Li2SnN2 (P-3m1, trigonal), +1.12% shear deformation between [0001] and [1-100]
functional: GW (G₀W₀@PBEsol)
calculated smallest valence-to-conduction band gap at the same k-point: 3.207 eV

ordered HfS0.5Se0.75Te0.75 (P3m1, trigonal), uniaxial strain ε = -2% along [1-100]
functional: LDA
calculated bandgap energy: 0.00 eV

ordered ScIn0.5Al0.5O3 (R3, rhombohedral), 54% unlike-species pairs, R3 ordering
functional: r2SCAN0
calculated bandgap energy: 6.25 eV

trigonal Mg3As2, -1% (10-10) biaxial strain
functional: GGA-PBE
directionally averaged hole effective mass (harmonic mean): 0.176 m_0

LiTlCr4O9 (C2/m, monoclinic)
functional: PBE+U
formation energy per atom: -1.89 eV per atom

BiSbTe3, two-dimensional structure
functional: PBE+D3(BJ)
formation energy per atom: -0.09 eV per atom

bcc Fe, uniaxial strain ε = -2.4% along [001]
functional: CHGNet 0.3.0 (machine-learned potential)
E(ε) − E(0): 0.152 meV atom⁻¹
longitudinal stress in uniaxial tension (+) or compression (−): -0.348 GPa

NaIO2H2 (Cmcm, orthorhombic)
functional: SevenNet-0 (machine-learned potential)
remark: doubtful: it relaxed to a cell whose proportions differ from the given one's by over 8%
mean atomic volume: 16.3 A^3/atom